Computed values

We ran r²SCAN+rVV10 on a single Ti adatom on a MoTe2 monolayer and found that its nearest-neighbor Te distance at the lowest-energy site is 2.71 Å, its vertical distance above the outermost atom of the clean surface, at the minimum-energy site is 1.68 Å, its Bader partial charge at the energetically preferred site is 0.88 e and its abs(μ_spin) on the adatom (Hirshfeld, lowest site) is 2.39 Bohr magnetons.